GGA-PBEsol predicts that rhombohedral Ba2STe (space group R-3m) has a lowest zone-center optical phonon frequency (negative if imaginary) of 72.12 cm-1, a direction-averaged lattice contribution to the thermal conductivity at 300 K of 2.852 W/(m K), a κ_L perpendicular to c at 300 K of 2.642 W/(m K), a κ_L,c(300 K) of 3.273 W/(m K) and an isotopically pure lattice thermal conductivity κ_pure at 300 K, averaged over x, y and z of 2.877 W/(m K).